Crystal  Symmetry  Case  Theory  Remark  Result  experiment
monoclinic CuSrBaSi$_2$O$_7$  P2$_1$, No. 4  -  r²SCAN  doubtful  harmonic average of the effective mass of holes over crystal directions 2.304 m_e  -
CaPtH4  Immm  -  LDA  -  harmonic average of the effective mass of holes over crystal directions 0.620 m_e  -
cubic Al$_4$PN$_3$  Pm$\bar{3}$m, No. 221  -  vdW-DF3-opt2  -  harmonic average of the effective mass of holes over crystal directions 0.426 m_e  -
BaSrHfS4  Cmmm  -  r²SCAN+SOC  doubtful  harmonic average of the effective mass of holes over crystal directions 0.874 m_e  -
monoclinic WMoZrO$_8$  Cm, No. 8  -  rSCAN  doubtful  harmonic average of the effective mass of holes over crystal directions 1.972 m_e  -
monoclinic Bi$_2$Mg$_4$Ba$_4$SbAsH$_4$  Pm, No. 6  -  LDA  -  harmonic average of the effective mass of holes over crystal directions 0.338 m_e  -
orthorhombic HgSe (mercury(II) selenide)  Pnma, No. 62  -  mTASK  -  harmonic average of the effective mass of holes over crystal directions 0.683 m_e  HgSe (zinc blende, F-43m): hole mass 0.78 m_e
rhombohedral MgCa$_4$Te$_5$  R$\bar{3}$m, No. 166  -  LDA  -  harmonic average of the effective mass of holes over crystal directions 0.340 m_e  -
Si₄SOSe₆  Cm, No. 8  -  HSE06+D3  -  harmonic average of the effective mass of holes over crystal directions 1.919 m_e  -
tetragonal ordered Cd$_{0.6}$Zn$_{0.4}$Te  I$\bar{4}$m2, No. 119  -  PBEsol  -  harmonic average of the effective mass of holes over crystal directions 0.154 m_e; VRH shear modulus G 17.14 GPa; E$_{Hill}$ 45.58 GPa; c$_{11}$ 71.31 GPa; c$_{12}$ 24.12 GPa  -
Cs2KMoBr4Cl2  I4/mmm  -  PBEsol  doubtful  harmonic average of the effective mass of holes over crystal directions 2.496 m_e  -
AlGaSe3  Cc  -  PBEsol+D3(BJ)  -  harmonic average of the effective mass of holes over crystal directions 0.522 m_e  -
KPb2C2O6F  P63/mmc  sheet, 1 layer  r²SCAN+rVV10  -  harmonic average of the effective mass of holes over crystal directions 1.912 m_e  -
triclinic Al$_4$Au$_3$AgS$_2$Te$_6$  P1, No. 1  -  vdW-DF-cx  -  harmonic average of the effective mass of holes over crystal directions 0.360 m_e  -
monoclinic GaAl$_3$In$_2$Te$_5$Se  Cm, No. 8  -  rev-vdW-DF2  -  harmonic average of the effective mass of holes over crystal directions 0.348 m_e; ΔE$_{mix}$ vs. Cm In$_2$Ga$_4$Te$_5$Se and Cm In$_2$Al$_4$Te$_5$Se -9.105 meV/atom  -
triclinic ZrS$_2$Br$_2$  P$\bar{1}$, No. 2  two-dimensional crystal, 4L  rVV10  -  harmonic average of the effective mass of holes over crystal directions 2.293 m_e  -
K2Mg2CuAgSe4  P-1  -  MGGAC  -  harmonic average of the effective mass of holes over crystal directions 0.922 m_e  -
Zn4SSe2Te  Amm2  -  TASK  -  harmonic average of the effective mass of holes over crystal directions 0.323 m_e  -
orthorhombic Hf$_2$CuLaN$_4$  Cmcm, No. 63  -  HISS  -  harmonic average of the effective mass of holes over crystal directions 0.557 m_e  -
monoclinic ordered Na$_{1.5}$Li$_{0.5}$MnBr$_2$Cl$_2$  Pm, No. 6  -  PBEsol  doubtful  harmonic average of the effective mass of holes over crystal directions 1.936 m_e  -
cubic IrPTe  P2$_1$3, No. 198  -  SG4  -  harmonic average of the effective mass of holes over crystal directions 0.332 m_e  -
triclinic In$_3$Hg$_2$Li$_3$SeS$_7$  P1, No. 1  -  HISS  -  harmonic average of the effective mass of holes over crystal directions 0.555 m_e; ΔE$_{mix}$ vs. P$\bar{4}$ Li$_3$Hg$_2$In$_3$Se$_8$ and P$\bar{4}$ Li$_3$Hg$_2$In$_3$S$_8$ 5.202 meV/atom  -
tetragonal Al$_2$MgSe$_4$  I$\bar{4}$2m, No. 121  -  SCAN  -  harmonic average of the effective mass of holes over crystal directions 1.059 m_e  -
Cs4RhO4  C2/m  -  r²SCAN+D3(BJ)-ATM  doubtful  harmonic average of the effective mass of holes over crystal directions 2.627 m_e  -
rhombohedral PtSn$_2$Se$_6$  R$\bar{3}$, No. 148  two-dimensional crystal, 1-layer slab  HSEsol  doubtful  harmonic average of the effective mass of holes over crystal directions 0.630 m_e  -
triclinic CoCr$_3$Te$_4$Br$_4$  P1, No. 1  -  HISS  -  harmonic average of the effective mass of holes over crystal directions 0.528 m_e; largest single-site spin moment (m$_{max}$) 3.482 μB  -
monoclinic Ga$_2$InTe$_3$  Cm, No. 8  -  r²SCAN+rVV10  -  harmonic average of the effective mass of holes over crystal directions 0.318 m_e  -
LiAlS2  I-42d  -  BEEF-vdW  -  harmonic average of the effective mass of holes over crystal directions 0.796 m_e  -
monoclinic InScY$_2$Na$_4$Se$_8$  C2/m, No. 12  -  LDA  -  harmonic average of the effective mass of holes over crystal directions 0.278 m_e  -
orthorhombic Cu$_2$SiO$_3$  Cmc2$_1$, No. 36  -  GAM  doubtful  harmonic average of the effective mass of holes over crystal directions 3.021 m_e  -
trigonal ordered Na$_{0.5}$Li$_{0.5}$BeAs  P$\bar{3}$m1, No. 164  -  TPSS  -  harmonic average of the effective mass of holes over crystal directions 0.361 m_e  -
monoclinic AlInS$_3$  C2/m, No. 12  -  optPBE-vdW  -  harmonic average of the effective mass of holes over crystal directions 2.422 m_e  -